First-principles data

- hydroxylated hexagonal La2O3(0001) with a surface OH concentration of 10.0 × 10¹⁴ cm⁻², surface O atom (bonded to H and 2 La, and to Si of the adsorbate; donating an H bond to Cl; 0.3 Å above the adsorbate-free surface's top heavy atom; one of 2 alike) beside reacted SiH2Cl2 (split into SiH2 (on O) and 2 × Cl (on La)), θ = 0.83 nm⁻²: r2SCAN ΔSCF on r2SCAN+rVV10 geometries (remark: its lab check passed, but had no case like this; one of several forms of this termination; the surface is metastable, as it has a lower form; the substrate's O line converged slowly; other products may be lower; a little less sure, as it converged slowly) O 1s BE shift from the substrate signal 4.47 eV, final-state term of ΔE_B(O 1s) relative to the substrate peak 1.61 eV
- sapphire (aluminum oxide), Al-site Ca next to O-site F, charge 0, atom: Ca with 5 O at 2.06 to 2.28 Å and 1 F at 2.09 Å, part of the defect: PBEsol ΔSCF on r2SCAN geometries (remark: such values missed their lab check, which had only other elements) Ca 2p binding energy minus that of calcium substituting for aluminum in charge state -1 0.94 eV
- F-terminated m-HfO2(-111) (18.3 F nm⁻²), surface Hf atom (bonded to 4 F and O, and to 2 N of the adsorbate; 0.4 Å above the adsorbate-free surface's top heavy atom) beside intact adsorbed Ta(NMe2)5, θ = 0.76 nm⁻²: r2SCAN+rVV10 (remark: the surface is metastable, as it has a lower form; a bond of the surface opens) smallest bond length d(Hf–F) 1.91 angstrom, length of the longest hafnium–fluorine bond 2.16 angstrom, length of the Hf–O bond 2.12 angstrom, closest Hf–N contact distance to the adsorbate 2.28 angstrom, d_max(Hf–N_ads) 2.36 angstrom
- O vacancy near the amorphous SiO2/β-Ga2O3(010) interface, a-SiO2 side, 3.1 Å from interface 1, site with 2 Si nearest neighbors: HISS (remark: one site in one model; a nearby site is lower; a lower state of another sort isn't counted; the same calculation in HSE06 missed its lab check) thermodynamic transition level ε(+2/0) relative to the β-Ga2O3 VBM 2.75 eV
- amorphous InGaO_x (In/Ga = 2/1), O atom (bonded to 3 In; 3.59 Å from the defect) at interstitial H (charge -1; as a hydroxyl; nearest metals In at 2.4 Å, In at 2.5 Å, In at 2.5 Å, In at 2.6 Å and Ga at 3.0 Å): r²SCAN (remark: such values missed their lab check; a learned potential made the glass; metals trap two of the electrons, and in HSE06 such forms are almost never as stable as charge +1; includes a lasting rearrangement of the glass; the sign means little, as η is near 1) ¹⁷O QCC (C_Q) 2.43 MHz, electric-field-gradient (EFG) asymmetry η 0.97
- indium gallium zinc oxide in R3m, In-site Rh, ordered model, q = 0, orientational average: r2SCAN + T-matrix and Boltzmann transport (remark: this method missed its lab check; the real, disordered material conducts heat much less well) defect concentration for a 10% reduction in lattice thermal conductivity at 300 K 2.6e+20 per cm³
- aqueous oxidation of the Si-C bond in SiF3-CH2SiH3, a cluster model of SiC or SiCO, by H2O2, 3 extra explicit H2O, [etchant] = 1 M, multistep oxidation pathway: ωB97M-V/C-PCM//B3LYP-D4 (remark: this method missed its lab check) G(reactant complex) − G(separated reactants) at 25 °C 35.8 kJ/mol, ΔG(separated reactants → intermediate adduct) at 25 °C 59.6 kJ/mol, Gibbs free energy change from the separated reactants to the product complex at 25 °C -276.2 kJ/mol
- the reaction I2* → 2 I* on Si-terminated MnP-type RhSi(011) (axes b < a < c) precovered with 8.8 Cl per nm², 1.58 nm² cell: RPBE//rev-vdW-DF2 (remark: the saddle has no imaginary mode on a rigid slab; any barrier to entering the layer is left out) energy of the activated complex relative to the reactant in the gas phase 1.52 eV
- Cu(dmap) adsorbed on Al-terminated θ-CuAl2(001) precovered with 10.9 O per nm², 1.83 nm² cell, dmap: 1-dimethylamino-2-propoxide: rev-vdW-DF2 (remark: this method missed its lab check on clean surfaces; the surface itself rearranges; the layer rearranges into a lower form than its reference; the clean surface's cell may differ in width; it binds differently on the clean surface) change in adsorption energy relative to the clean surface (positive = weaker binding) 0.03 eV
- ordered AlSb0.125As0.875 in F-43m, Al-site Cd, ordered alloy, 16e site, 3 As + 1 Sb neighbours at a mean 2.49 Å: DD-RSH-CAM (remark: this method missed its lab check on levels) emission FWHM at 300 K for electron capture in charge state 0 0.25 eV
- amorphous In-Ga-Zn-O (In:Ga:Zn = 3:1:1), O atom (bonded to 3 In and 1 Zn; 2.64 Å from the defect) at an O vacancy (charge 0; the missing O was bonded to 2 In and 2 Zn; nearest metals Zn at 1.4 Å, Zn at 1.5 Å, In at 2.4 Å, In at 2.6 Å and Zn at 3.6 Å): r²SCAN (remark: such values missed their lab check; a learned potential made the glass) ¹⁷O QCC (C_Q) 2.58 MHz, electric-field-gradient (EFG) asymmetry η 0.29
- α-quartz silicon dioxide, Si-site Hf next to O-site S, charge +1, spin 1/2, about C1 symmetry, nucleus: O with 1 Si at 1.61 Å and 1 Hf at 1.93 Å, 2.81 Å from the atom with the most spin: HSE06 ¹⁷O principal hyperfine coupling constant (smallest in magnitude) -9.86 MHz, ¹⁷O principal hyperfine coupling constant (middle by magnitude) -10.0 MHz, ¹⁷O HFC principal value A_ii (greatest in magnitude) -26.2 MHz, core-polarisation term of the isotropic ¹⁷O HFCC 4.19 MHz
- reaction Ru(tmm)(CO)3* → Ru(CO)3* + tmm* on Al-terminated RuAl(100) precovered with 3.1 CH3CH(CH2)CH3 per nm², 1.61 nm² cell, tmm: trimethylenemethane: RPBE//rev-vdW-DF2 (remark: only an estimate, as no saddle converged; the reactant is unbound in this method, so this means little) transition-state energy relative to the adsorbed reactant 3.07 eV
- As vacancy near the Al2O3/cation-terminated In0.5Ga0.5As(001) interface, 2.0 Å from interface 1 toward the In0.5Ga0.5As bulk, top cation-terminated (001) In0.5Ga0.5As/Al2O3 boundary, bonds to 2 Ga + 2 In: r²SCAN (remark: one site in one model; shallow levels aren't counted; includes a wider rearrangement of the stack) lowest-energy charge state over the entire In0.5Ga0.5As bandgap 1 e
- a 3-atom Ru cluster on Si(100)-(2×1), with one Cl on each dimer atom, lowest form found, including any reaction with the surface: r2SCAN+rVV10 (remark: this method missed its lab check; may include a change of the surface itself; an atom lies within the surface; it reacts with the surface, and a lower structure may well be missing) formation energy per metal atom (reference: bulk metal) 1.04 eV
- rutile-structured TiO2 with Zn-for-Ti and F-for-O substitutions (1 and 2, respectively, per 16-f.u. supercell), lowest-energy config. found, stress = 0, SG C2/m: LDA (remark: not checked against measurements) calculated band gap E_g 1.97 eV